## RhPd5 in #123, (101) surface plane, film 8.0 angstroms in thickness
AM05 results
density of states N(E) averaged over approximately EF ± 0.2 eV: 2.245 states/eV per atom

## Hf2NbAg in #123, (110) surface plane, film 9.5 angstroms in thickness
r2SCAN results
density of states N(E) averaged over approximately EF ± 0.2 eV: 1.022 states/eV per atom

## MgMnZn6 in #38, (010) surface plane, film 12.4 angstroms in thickness
AM05 results
density of states N(E) averaged over approximately EF ± 0.2 eV: 0.444 states/eV per atom
degree of spin polarisation around EF: -23.83 %
maximum local spin moment: 2.918 Bohr magnetons

## L12 TiPd3 in #221, (311) surface plane, film 7.0 angstroms in thickness
LDA results
density of states N(E) averaged over approximately EF ± 0.2 eV: 0.600 states/eV per atom

## BaPdGe2 in R-3m
r2SCAN results
density of states N(E) averaged over approximately EF ± 0.2 eV: 0.340 states/eV per atom
average Fermi velocity: 5.792 10⁵ m/s

## Y2Pd2Ga in #127, (101) surface plane, film 11.5 angstroms in thickness
PBEsol results
density of states N(E) averaged over approximately EF ± 0.2 eV: 0.629 states/eV per atom

## MgRh3In2 in #123, (110) surface plane, film 6.7 angstroms in thickness
PBEsol results
density of states N(E) averaged over approximately EF ± 0.2 eV: 0.667 states/eV per atom

## Rh3GeBi2 in #36, (100) surface plane, film 5.8 angstroms in thickness
PBEsol results
density of states N(E) averaged over approximately EF ± 0.2 eV: 0.707 states/eV per atom

## MgY2S3 in #139, (110) surface plane, film 10.7 angstroms in thickness
LDA results
density of states N(E) averaged over approximately EF ± 0.2 eV: 0.375 states/eV per atom

## WRu3CoSi5 in #99
SG4 results
density of states N(E) averaged over approximately EF ± 0.2 eV: 0.477 states/eV per atom

## Sc4Pd2CuIn in #166, (10-10) surface plane, film 6.8 angstroms in thickness
HSE12 results
density of states N(E) averaged over approximately EF ± 0.2 eV: 0.450 states/eV per atom

## Mg3PtPd2Ga3 in #189, (10-10) surface plane, film 6.0 angstroms in thickness
PBEsol results
remark: doubtful
density of states N(E) averaged over approximately EF ± 0.2 eV: 0.317 states/eV per atom

## Zr4MnRh3 in P4/mmm
PBEsol results
density of states N(E) averaged over approximately EF ± 0.2 eV: 0.814 states/eV per atom

## TaNbPd in #129, (100) surface plane, film 6.5 angstroms in thickness
SCAN+rVV10 results
density of states N(E) averaged over approximately EF ± 0.2 eV: 1.170 states/eV per atom

## HfFeRhAl, (110) film, about 9 Å thick, with In for the outermost Al
HSE12 results
density of states N(E) averaged over approximately EF ± 0.2 eV: 0.194 states/eV per atom
degree of spin polarisation around EF: 33.37 %
maximum local spin moment: 2.616 Bohr magnetons

## CeRuAsO in #129, (100) surface plane, film 4.1 angstroms in thickness
r2SCAN results
density of states N(E) averaged over approximately EF ± 0.2 eV: 0.706 states/eV per atom
degree of spin polarisation around EF: 33.97 %
maximum local spin moment: 0.618 Bohr magnetons

## Zr2Co2Sn in #65, (100) surface plane, film 7.8 angstroms in thickness
HSE06 results
density of states N(E) averaged over approximately EF ± 0.2 eV: 0.461 states/eV per atom

## Nb2MoGa2 in #127
MVS results
density of states N(E) averaged over approximately EF ± 0.2 eV: 0.335 states/eV per atom

## CoNi4Al5 in #12, (110) surface plane, film 7.6 angstroms in thickness
PBEsol results
density of states N(E) averaged over approximately EF ± 0.2 eV: 0.507 states/eV per atom

## NdRu2Ge2 in #139, (100) surface plane, film 4.2 angstroms in thickness
TASK results
density of states N(E) averaged over approximately EF ± 0.2 eV: 0.955 states/eV per atom

## Ag3Cu2 in #129, (101) surface plane, film 8.4 angstroms in thickness
AM05 results
density of states N(E) averaged over approximately EF ± 0.2 eV: 0.306 states/eV per atom

## TiCoGe2 in #129, (100) surface plane, film 9.2 angstroms in thickness
HSE06 results
density of states N(E) averaged over approximately EF ± 0.2 eV: 0.363 states/eV per atom

## YbAuIn2 in #63, (001) surface plane, film 7.5 angstroms in thickness
HSE06 results
remark: doubtful
density of states N(E) averaged over approximately EF ± 0.2 eV: 0.448 states/eV per atom

## IrAl6Si2 in #189, (10-10) surface plane, film 11.5 angstroms in thickness
r2SCAN results
density of states N(E) averaged over approximately EF ± 0.2 eV: 0.228 states/eV per atom

## Zr3RuO in #63
PBEsol results
density of states N(E) averaged over approximately EF ± 0.2 eV: 0.581 states/eV per atom
isotropic shear modulus μ (Hill approximation): 75.08 GPa
Hill-averaged Young's modulus: 196.8 GPa
ν (Hill average): 0.311
longitudinal sound speed in the polycrystalline material: 5.862 km/s
transverse sound velocity vt of the polycrystalline aggregate: 3.071 km/s

## ZrTiNbN3 in #15, (010) surface plane, film 4.7 angstroms in thickness
HSE06 results
density of states N(E) averaged over approximately EF ± 0.2 eV: 0.452 states/eV per atom

## Ni2InSn2 in #59
PBEsol results
remark: doubtful
density of states N(E) averaged over approximately EF ± 0.2 eV: 0.361 states/eV per atom

## Y2IrSi in #38, (010) surface plane, film 4.1 angstroms in thickness
HSE06 results
density of states N(E) averaged over approximately EF ± 0.2 eV: 0.808 states/eV per atom

## Y3RhIn2Al3 in #189, (10-10) surface plane, film 6.2 angstroms in thickness
HSE06 results
remark: doubtful
density of states N(E) averaged over approximately EF ± 0.2 eV: 0.676 states/eV per atom

## Nb2IrPd, (110)-oriented slab, ~8 Å thick, outermost Nb replaced by Ti
r2SCAN results
density of states N(E) averaged over approximately EF ± 0.2 eV: 0.760 states/eV per atom

## Sr2AgZn in Amm2, (010) surface, 9.1 Å film
optB88-vdW results
density of states N(E) averaged over approximately EF ± 0.2 eV: 0.539 states/eV per atom

## SrY2S3 in #164
PBEsol results
density of states N(E) averaged over approximately EF ± 0.2 eV: 0.330 states/eV per atom
isotropic shear modulus μ (Hill approximation): 45.79 GPa
Hill-averaged Young's modulus: 116.0 GPa
C11: 138.7 GPa
C12: 47.30 GPa
C13: 61.14 GPa